MgSnAs2O8 (space group C2/m) was studied in MACE-MPA-0+D3(BJ) (machine-learned potential), where its bulk modulus K equals 73 GPa.
MgCdS$_2$ (space group P$\bar{4}$m2, no. 115) was studied in MACE-MPA-0 (machine-learned potential), where its bulk modulus K equals 53 GPa.
MnZn$_3$Pt$_{12}$ (space group Im$\bar{3}$m, no. 229) was studied in PBEsol, where its bulk modulus K equals 247 GPa.
Ga$_3$AlBAs$_5$ (space group R3m, no. 160) was studied in GFN1-xTB (tight binding), where its bulk modulus K equals 71 GPa.
Within PET-MAD-S 1.6 (machine-learned potential), RaSiCl$_6$ (space group R$\bar{3}$, no. 148) is found to have a bulk modulus K of 21 GPa.
Within r²SCAN, La$_2$NiSn (space group Pnma, no. 62) is found to have a bulk modulus K of 54 GPa.
Ni$_2$PtAl$_5$ (space group Imm2, no. 44) was studied in EAM (force field), where its bulk modulus K equals 103 GPa.
PtCu5 (space group P2/m) was studied in MACE-MPA-0 (machine-learned potential), where its bulk modulus K equals 149 GPa.
Within PET-OMat-S (machine-learned potential), LiIrSn2 (space group Cmcm) (remark: doubtful: it relaxed to a cell whose proportions differ from the given one's by over 8%) is found to have a bulk modulus K of 71 GPa.
Within PET-OMat-S (machine-learned potential), InPd$_4$BiSb$_2$ (space group Cc, no. 9) is found to have a bulk modulus K of 92 GPa.
Within SevenNet-l3i5 (machine-learned potential), TaVNi$_8$ (space group Pmmm, no. 47) is found to have a bulk modulus K of 198 GPa.
LaAgPb (space group P63mc) was studied in r²SCAN, where its bulk modulus K equals 63 GPa.